First-principles data

Formula  Space group  System  Method  Remark  Result  experimental value
Pt2InSb  P-6m2, #187  H_i  DFT (r2SCAN)  -  binding energy of an extra hydrogen atom to the host lattice -0.64 eV; volume occupied by a single inserted H atom 5.8 Å3; change in total magnetization of the cell upon insertion of one H atom 0.00 μ_B  -
La4Si2PO8Cl  P2_1/m, #11  -  r²SCAN+rVV10  -  incompressibility 89 GPa  -
V3Re4N6  P-6m2, #187  -  DFT-PBEsol  -  incompressibility 387 GPa  -
Ti16C5N3  Cm  -  DFT (r2SCAN)  -  net magnetization 0.00 μ_B/atom  -
Lu3CuSiS7  P63  (10-10) surface  DFT (r2SCAN)  perhaps lowered by a distortion  surface energy γ 0.69 J/m2  -
BiCd2Br2  P2_1/c, #14  -  r²SCAN+D4  -  mass density 5.90 g/cm3; signed distance to the hull of all other phases (positive above) 69 meV per atom  -
tin dioxide (SnO2)  Pnma, #62  -  DFT (r2SCAN)  -  mass density 6.34 g/cm3; cohesive energy 4.75 eV atom⁻¹  SnO2 (P42/mnm): cohesive energy = 1381.1 kJ/mol (atomisation enthalpy at 298 K); SnO2 (phase not stated): density = 6950 kg/m³ (tetragonal)
Cu2SiS3  Cmc21  (100) surface  HSE06, as a correction to r²SCAN+rVV10  -  HSE06-calculated ionization energy (IE) 5.69 eV; depth of the HSE06 conduction band edge below the vacuum level at the most stable surface 3.30 eV  -